Computed values

We ran HSE on CdIn$_2$SnAsP$_3$ (No. 8) and found that its theoretical band-gap energy is 1.0 eV.
When a (110) slab of GaSnBi (No. 107) (12.2 Å thick film) is calculated with HISS+SOC, the theoretical band-gap energy is 0.0 eV.